Computed values

## erbium nickel oxide (ErNiO₂) (R-3m)
MACE-MPA-0 (machine-learned potential) results
remark: not the ground state; without LO-TO splitting
top optical phonon: 591 cm⁻¹

## NbPdNi2Si4 (Pm)
SevenNet-l3i5 (machine-learned potential) results
remark: without LO-TO splitting
top optical phonon: 437 cm⁻¹

## Ca-Cr-In compound CaCr₂In₄ (I4/mmm)
PET-OMat-S (machine-learned potential) results
remark: not the ground state; without LO-TO splitting
top optical phonon: 218 cm⁻¹

## yttrium gallium oxide (Y₆Ga₃O₂) (I4/mmm)
GGA-PBEsol results
remark: without LO-TO splitting
top optical phonon: 357 cm⁻¹

## tantalum cobalt germanide (TaCoGe₂) (P4/nmm)
SevenNet-0 (machine-learned potential) results
remark: without LO-TO splitting
top optical phonon: 259 cm⁻¹

## strontium zinc sulfide (Sr₃ZnS₄) (P4/mmm)
GGA-PBEsol results
remark: without LO-TO splitting
top optical phonon: 365 cm⁻¹

## Sc-Au-Zn compound Sc₂Au₂Zn₃ (C2/m)
PET-OMAD-S (machine-learned potential) results
remark: without LO-TO splitting
top optical phonon: 224 cm⁻¹

## La2Co4GeSb3 (P-4m2)
GGA-PBEsol results
remark: without LO-TO splitting
top optical phonon: 273 cm⁻¹

## lanthanum manganese palladium phosphide (La₂MnPd₃P₄) (P-4m2)
GGA-PBEsol results
remark: not the ground state; without LO-TO splitting
top optical phonon: 322 cm⁻¹

## InZnPS (R3m)
N12 results
remark: without LO-TO splitting
top optical phonon: 349 cm⁻¹

## lead cadmium selenide (PbCdSe₂) (P4/mmm)
PET-OMat-S (machine-learned potential) results
remark: without LO-TO splitting
top optical phonon: 110 cm⁻¹

## NaHgF3 (R3c)
LDA results
remark: doubtful: it relaxed to a cell whose proportions differ from the given one's by over 8%; without LO-TO splitting
top optical phonon: 442 cm⁻¹

## zirconium vanadium selenide (ZrV₂Se₄) (Cm)
MACE-MPA-0 (machine-learned potential) results
remark: without LO-TO splitting
top optical phonon: 238 cm⁻¹

## barium magnesium tantalum selenide (Ba₃MgTa₂Se₉) (P-3m1)
MACE-MPA-0 (machine-learned potential) results
remark: without LO-TO splitting
top optical phonon: 267 cm⁻¹

## lithium niobium ruthenium germanide (LiNbRuGe) (F-43m)
GGA-PBEsol results
remark: without LO-TO splitting
top optical phonon: 440 cm⁻¹

## scandium carbide (Sc₄C) (Cmce)
SevenNet-0 (machine-learned potential) results
remark: without LO-TO splitting
top optical phonon: 540 cm⁻¹